DFT-PBEsol gives cubic Tl2Ta2Si3O12 (P213) (temperature: 300) a κL in the highest-conductivity direction (BTE, PBEsol, 300 K) of 0.72 W m-1 K-1, a κl,avg (300 K, isotopically pure, BTE, PBEsol) of 0.73 W m-1 K-1, a relative contribution of four-phonon processes to the scattering of heat-carrying modes at room temperature, from the Boltzmann transport equation with the PBEsol functional of 18.4 %, a Λ50 (PBEsol phonon BTE, 300 K) of 0.6 nm, a phonon thermal conductivity in the a direction at room temperature from the BTE with PBEsol force constants of 0.72 W m-1 K-1 and a lattice thermal conductivity along the b axis at room temperature from the Boltzmann transport equation with PBEsol of 0.72 W m-1 K-1.

DFT-PBEsol predicts that tetragonal Ag2MgGeTe4 (I-4) (temperature: 300) has a κL in the highest-conductivity direction (BTE, PBEsol, 300 K) of 1.11 W m-1 K-1, a κl,avg (300 K, isotopically pure, BTE, PBEsol) of 1.10 W m-1 K-1, a relative contribution of four-phonon processes to the scattering of heat-carrying modes at room temperature, from the Boltzmann transport equation with the PBEsol functional of 26.0 %, a Λ50 (PBEsol phonon BTE, 300 K) of 44.4 nm, a phonon thermal conductivity in the a direction at room temperature from the BTE with PBEsol force constants of 1.11 W m-1 K-1 and a lattice thermal conductivity along the b axis at room temperature from the Boltzmann transport equation with PBEsol of 1.11 W m-1 K-1.